According to PBEsol, the band of the Hf-O stretch of O bonded to Hf and Ta (one mode per cell) at the reacting site after the step Ta-O-H* + HfCl4 → Ta-O-HfCl3* + HCl (earlier: TaCl5 binds at O-H and loses Cl as HCl, then H2O replaces the grafted group's Cl with OH, releasing HCl (four times)) on α-cristobalite SiO₂(101) with a single-silanol density of 4.9 nm⁻² (cell covering 1.6 square nanometres) (remark: not checked against measurements; the product may have lower forms; rough, from few k-points) has an in-plane IR intensity per cell (x + y) of 27 km/mol.
According to r²SCAN+rVV10, the band of the antisymmetric Si-H stretch of SiH3 bonded to Ge (2 modes per cell) at the reacting site after the step SiH3CH3(g) → SiH3* + CH3* (at neighbouring atoms of two dimers in one row (bare Ge and bare Ge)) on otherwise H-passivated Si(001)-(2×1) surface (cell covering 2.4 square nanometres) (remark: not checked against measurements; the product may have lower forms) has an IR intensity per cell with the field normal to the surface of 7.0 km/mol.